Computed values

CsAgPbF6 (cesium silver lead fluoride) (#149) by SevenNet-l3i5 (machine-learned potential) -> lowest optical phonon at the zone centre (negative if imaginary) 31.69 cm⁻¹
intermetallic NiAuAg2 (#160) by PET-OMat-S (machine-learned potential) -> lowest optical phonon at the zone centre (negative if imaginary) 49.37 cm⁻¹
Ba3CaN2O (#123) by SevenNet-0 (machine-learned potential) -> lowest optical phonon at the zone centre (negative if imaginary) 26.33 cm⁻¹
B19 VPt (Pmma), +0.8% uniaxial strain along [010] by DFT (r2SCAN) -> lowest optical phonon at the zone centre (negative if imaginary) 73.27 cm⁻¹
MgTl2SiTe4 (#121) by DFT-PBEsol -> lowest optical phonon at the zone centre (negative if imaginary) 25.11 cm⁻¹
Ga7AlN5As3 (#156) by DFT-PBEsol -> lowest optical phonon at the zone centre (negative if imaginary) 44.01 cm⁻¹
SbSO (#139), under uniaxial strain of -2% in the [110] direction by DFT-PBEsol -> lowest optical phonon at the zone centre (negative if imaginary) 28.07 cm⁻¹
Sr2Zn3Ge (strontium zinc germanide) (#25) by hybrid DFT (HSE06) -> lowest optical phonon at the zone centre (negative if imaginary) 76.42 cm⁻¹
intermetallic HfTaNbAu (#216) by SevenNet-l3i5 (machine-learned potential) -> lowest optical phonon at the zone centre (negative if imaginary) 48.01 cm⁻¹
YGaCO (R-3m) by hybrid DFT (HSE06) -> lowest optical phonon at the zone centre (negative if imaginary) 93.96 cm⁻¹
YZr2N3 (yttrium zirconium nitride) (#139), under biaxial strain of -1% in the (001) plane by hybrid DFT (HSE06) -> lowest optical phonon at the zone centre (negative if imaginary) 179.9 cm⁻¹
Lu5InWO12 (lutetium indium tungsten oxide) (#1) by DFT-PBEsol -> lowest optical phonon at the zone centre (negative if imaginary) 73.43 cm⁻¹, mean electronic relative permittivity 4.877, long-wavelength refractive index (mean over directions) 2.208
AgCuTl2S4 (silver copper thallium sulfide) (#121) by DFT (r2SCAN) -> lowest optical phonon at the zone centre (negative if imaginary) 40.92 cm⁻¹
intermetallic Ni2AuPb (#225) by BEEF-vdW -> lowest optical phonon at the zone centre (negative if imaginary) 102.9 cm⁻¹
CdAlSbTe (R3m) by DFT (r2SCAN) -> lowest optical phonon at the zone centre (negative if imaginary) 39.45 cm⁻¹, mean electronic relative permittivity 9.035, mean lattice thermal conductivity at 300 K 8.939 W/(m K), lattice thermal conductivity across the c axis at 300 K 9.820 W/(m K), mean lattice thermal conductivity at 300 K with a single isotope of each element 9.138 W/(m K), long-wavelength refractive index (mean over directions) 3.006
TeAsBr (#156), in the unit cell of TeAsCl by rVV10 -> lowest optical phonon at the zone centre (negative if imaginary) 84.91 cm⁻¹